According to r²SCAN (VASP), osmium [P6$_3$/mmc] (remark: not checked against measurements) has a specific Sharvin conductance, (0001) plane of 1.43 ×10¹⁵ S/m², a specific Sharvin conductance, (10-10) plane of 1.11 ×10¹⁵ S/m², a specific Sharvin conductance, (11-20) plane of 1.17 ×10¹⁵ S/m², a specific Sharvin conductance, (10-11) plane of 1.32 ×10¹⁵ S/m² and an average Sharvin conductance per unit area over all plane orientations of 1.33 ×10¹⁵ S/m².